1. InGaZnO4:Sn (R3m) at a doping concentration of 7.7×10²⁰ cm⁻³ (6.25% of Zn replaced), periodically doped crystal, Ga and Zn segregated by layer, neutral dopants, cell held at the pristine r2SCAN size and shape, no spin-orbit interaction: LAK on r²SCAN geometries (remark: not checked against measurements) zone-folding-corrected Fermi velocity ratio vF(doped)/vF(undoped band) 0.99, spectral weight of the unfolded band at the Fermi surface 78 %, projection of the band onto Sn atoms at the Fermi surface 4.8 %, host band weight on the substitution site before doping (at the Fermi surface) 0.5 %
2. monoclinic ZrO2 (P21/c), Ag on Zr's site, charge +2, spin 1/2, about C1 symmetry, nucleus: O with 1 Ag at 2.02 Å and 2 Zr at 2.18 to 2.26 Å, 2.63 Å from the atom with the most spin: DD-PBE0 on HSE06 geometries (remark: a lower, rearranged state exists) isotropic ¹⁷O HFCC -7.16 MHz, ¹⁷O anisotropic hfi parameter (A∥ − a)/2 -8.43 MHz, CQ(¹⁷O) -11.6 MHz, N↑ − N↓ in the atom's Voronoi cell 0.050 electrons
3. Al3Ru2 (I4/mmm), Ar trapped at a vacancy of Ru: RPBE on rescaled r²SCAN geometries (remark: not checked against measurements; the small cell strains the interstitial, raising its energy) base-10 logarithm of the number of vacancies per host atom needed to bind half of the argon atoms at 100 °C -67.5, base-10 logarithm of the number of vacancies per host atom needed to bind half of the argon atoms at 400 °C -37.8, base-10 logarithm of the number of vacancies per host atom needed to bind half of the argon atoms at 800 °C -24.1
4. bare rutile SnO2(110), ordered monolayer of the phosphonic acid C6H7O3P (R-PO(OH)2 → RPO3H* + H*, R = phenyl, H* on a surface anion), Γ = 4.66 molecules nm⁻², 2/cell: r²SCAN+rVV10 on rev-vdW-DF2 geometries (remark: not checked against measurements; sensitive to the slab's thickness; not every molecule is bonded to the surface; protons moved, so the layer isn't quite the equation's product) SAM formation energy per molecule vs the unfunctionalized surface and gas-phase precursor (negative if exothermic) -3.09 eV
5. amorphous GaZnO_x (Ga/Zn = 1/2), O atom (bonded to 1 Ga and 3 Zn; 3.50 Å from the defect) at an O vacancy (charge 0; the missing O was bonded to 4 Zn; nearest metals Zn at 1.4 Å, Zn at 1.4 Å, Zn at 1.7 Å, Zn at 3.1 Å and Zn at 3.4 Å): DFT (r2SCAN) (remark: such values missed their lab check; a learned potential made the glass) ¹⁷O NMR quadrupolar coupling parameter C_Q -3.26 MHz, electric-field-gradient (EFG) asymmetry η 0.74
6. acid dissociation [Au(C3H4N2)(H2O)]⁺ ⇌ [Au(C3H4N2)(OH)] + H⁺ in water, ligand, in any protonation state: imidazole: r²SCAN-D4/SMD//B3LYP-D4 with 12 explicit outer waters (remark: the same calculation in ωB97M-V/SMD missed its lab check; the method's mean absolute error on like measurements is 2.6 log units) acid ionization constant (pK_a) at 25 °C 2.4
7. amorphous InZnO_x (In/Zn = 1/2), Zn atom (neighbours O at 1.92, 1.93 and 1.95 Å; nearest metal In at 2.86 Å; 1.81 Å from the defect) at an O vacancy with one H 2.4 Å away (charge 0; as H on metal; the missing O was bonded to 2 In and 1 Zn; the metals nearest to the vacant site are In at 1.8 Å, Zn at 1.8 Å, In at 2.4 Å, In at 3.1 Å and Zn at 3.7 Å): LAK on r²SCAN geometries (remark: not checked against measurements; a learned potential made the glass; the isotropic part lacks core polarization; this form is never the stable one in HSE06) isotropic part of the ⁶⁷Zn hyperfine interaction 96.0 MHz, smallest-magnitude ⁶⁷Zn A-tensor principal component 84.0 MHz, intermediate-magnitude principal component of the zinc-67 hyperfine interaction 88.0 MHz, largest-magnitude principal value of the ⁶⁷Zn hyperfine tensor 116 MHz
8. aqueous cleavage of the Ge-Si bond of Ge(OH)-Si at a corner of a ten-atom cage cut from silicon and capped with H, as on a (111) face, with Si elsewhere (a cluster model of SiGe) by OH⁻, 3 added explicit waters, c(etchant) = 1 mol/L, along the associative path: PBE0-D3(BJ)/SMD//B3LYP-D4 (remark: this method missed its lab check) G_rel of the reactant complex (RC) at 25 °C, with the infinitely separated reactants set to zero 2.0 kJ mol⁻¹, ΔG of TS1 for Ge-O bond formation at 25 °C with respect to the separate reactants 65.0 kJ mol⁻¹, relative free energy ΔG of the adduct IM1 at 25 °C (separated reactants taken as zero) 58.8 kJ mol⁻¹, Gibbs free energy of the second intermediate (bond cleaved, new group on the central atom) relative to the separated reactants at 25 °C 70.2 kJ mol⁻¹, G(TS3, H transfer) − G(isolated reactants) at 25 °C 95.9 kJ mol⁻¹, Gibbs energy ΔG of the post-reactive complex relative to the reactants at infinite separation (25 °C) 24.2 kJ mol⁻¹
9. Si(100)-2×1 slab with the dangling bond of every dimer atom saturated by one H, reaction Si-H* + AlEt3 → Si-Et* + AlHEt2 (ligand's swap with surface hydrogen), lateral cell size 1.18 nm²: r²SCAN+rVV10 (remark: so low a frequency is only rough) imaginary wavenumber of the transition state (lower limit) 193 cm-1
10. uncovered (0001) face of ruthenium, band of the skeletal bend at C bonded to Ni, O and Ru (mixed with the skeletal bend at Ni bonded to three C and three Ru; the lower in wavenumber of 2 such; one mode per cell) at the reacting site after the step Ni(CO)4 → Ni(CO)3* + CO*, A_cell = 1.0 nm²: DFT (PBEsol) (remark: such values missed their lab check in r2SCAN+rVV10; the product may have lower forms) wave number (harmonic) 313 cm-1
11. antipolar Pbca phase of HfO2 with Sr substituted on 6.25% of the cation sites and 3.12% of the O sites vacant for charge compensation, in-plane cell vectors of the polar phase's (111) plane scaled by 0% biaxial strain, own orientation of lowest energy, one special quasi-random Hf30Sr2O62 cell: r²SCAN+rVV10 (remark: not checked against measurements) shortest pseudocubic lattice parameter 5.024 Å, intermediate pseudocubic lattice constant 5.118 Å, maximum pseudocubic lattice parameter 5.249 Å
12. wurtzite-structure GaN containing 8.33 at.% zinc and 8.33 at.% zirconium relative to total cations, (0001) film, -2% biaxial strain, Ga40Zn4Zr4N48 SQS cell, homogeneous polarization switching via the h-BN-like structure: DFT (PBEsol) (remark: the same calculation in r2SCAN+rVV10 missed its lab check; real films switch at far lower fields) homogeneous-switching coercive field from the path's steepest slope, forward 42.1 MV/cm, intrinsic coercive field from the maximum slope of the switching path, backward 40.8 MV/cm